Calculated properties

When Sr-doped monoclinic Hf0.5Zr0.5O2 (P21/c) with Sr on 3.12% of cation sites and charge-compensating vacancies on 1.56% of O sites (epitaxially strained to the (001) plane of the polar phase at +3% biaxial strain, in its own lowest-energy orientation, single Zr16Hf15SrO63 SQS) is calculated with r2SCAN+rVV10 (remark: not checked against measurements), the mean static permittivity (at fixed strain) is 19.1, the static permittivity normal to the film (at fixed strain, with its long axis in the film's plane and its twofold axis in the film's plane) is 20.9, the mean optical permittivity is 4.66, the lowest principal static permittivity (at fixed strain) is 16.3, the middle principal static permittivity (at fixed strain) is 20.1 and the highest principal static permittivity (at fixed strain) is 20.9.